ZrCuGa in P63/mmc by PBEsol → formation enthalpy -0.48 eV/atom